Computed values

Q: What does PBEsol give for lead zirconate titanate 50/50 [I4/m, #87]?
A: The lattice constant a is 5.655 Å, the c-axis length is 8.119 Å, the mass density is 8.309 g/cm^3, the ⟨d_NN⟩ is 2.111 Å, the shortest O–neighbor distance in the first coordination shell is 1.964 Å and the largest O–ligand distance in the first coordination shell is 2.090 Å.

Q: What does PW91 give for tantalum(V) oxide [Cmmm, #65] (uniaxially strained by +1.6% along [010])?
A: The E(ε) − E(0) is 2.710 meV atom⁻¹ and the applied uniaxial stress (σ > 0 for tension) is 4.038 GPa.

Task: estimate the LDA result for ScPb2SbO6 [Imm2, #44] (-2.4% biaxial strain in (100), no Poisson relaxation).
Answer: theoretical bandgap 2.64 eV

Task: estimate the PBEsol result for Cu2GaAlO4 [P2/m].
Answer: mass density 5.723 g/cm^3, ⟨d_NN⟩ 1.873 Å, lattice constant a 5.055 Å, lattice constant b 2.910 Å, c-axis length 5.921 Å and conventional-cell β 106.5 degrees

Q: What does BLYP give for WMoP3Bi [Cm, #8]?
A: The volume is 18.6 Å3/atom.

Task: estimate the PET-MAD-S 1.6+D3(BJ) (machine-learned potential) result for LiBiWO6 [Imma, #74].
Answer: volume 15.7 Å3/atom

Task: estimate the PBE result for Ti3Co3GeSi2 [P-62m, #189] ((0001)-plane biaxial strain: -1.6%).
Answer: volume 13.1 Å3/atom

Task: estimate the PBEsol result for CrAlF5 [Immm, #71] (same cell size and shape as CrGaF5).
Answer: theoretical bandgap 0.00 eV

Q: What does PET-MAD-S 1.6 (machine-learned potential) give for MnVP2 [Pmn21] (-1% uniaxial strain along [100])?
A: The volume is 12.1 Å3/atom.

Task: estimate the GFN1-xTB (tight binding) result for SnSi3C2Ge2 [Cm, #8] (uniaxially strained by +2% along [100]).
Answer: D(E) averaged from about 0.2 eV below to about 0.2 eV above E_F 0.053 states/eV per atom

Q: What does Stillinger-Weber (force field) give for Cd5S3SeTe [Imm2]?
A: The volume is 27.0 Å3/atom.

Task: estimate the AM05 result for ZrRuSi [P-62m, #189] (+3% biaxial strain in (11-20), no Poisson relaxation).
Answer: D(E) averaged from about 0.2 eV below to about 0.2 eV above E_F 0.471 states/eV per atom